DFT results

When GdAgMg$_8$Hg$_{22}$Te$_{32}$ (Cm) is calculated with r2SCAN+rVV10, the volume per atom is 34 Å³ per atom.

When Zr10Te11 (P3m1) (no spin) is calculated with r²SCAN, the volume per atom is 25 Å³ per atom.

We ran r²SCAN on NaRuO$_3$ (Pn-3) and found that its volume per atom is 13 Å³ per atom.

We ran r2SCANh on BiCu$_{23}$GaAs$_7$S$_{32}$ (P-42m) and found that its volume per atom is 19 Å³ per atom.

When In(CN$_2$)F (Cmmm) is calculated with r²SCAN, the volume per atom is 15 Å³ per atom.

We ran r²SCAN on Mn$_4$Co$_5$Si$_4$ (P-43m) and found that its volume per atom is 13 Å³ per atom.

When CsSe4S5 (P-1) is calculated with r2SCAN+rVV10, the volume per atom is 29 Å³ per atom.

When Mg$_4$Ta$_6$Mo$_6$InGeC$_9$ (C2/m) is calculated with r²SCAN, the volume per atom is 14 Å³ per atom.

We ran r2SCANh on Li$_2$MoN$_2$ (P6$_3$/mmc) and found that its volume per atom is 9 Å³ per atom.

When Fe8SiO3(PO4)(P2O7)3 (P1) is calculated with r2SCAN+U, the volume per atom is 11 Å³ per atom.

When Ag$_2$Hg$_4$Ni$_3$F$_{30}$ (P-3) is calculated with r2SCAN+rVV10, the volume per atom is 13 Å³ per atom.

When Ag$_{16}$Cu$_7$Rh(PO$_4$)$_8$ (P1) is calculated with r²SCAN, the volume per atom is 13 Å³ per atom.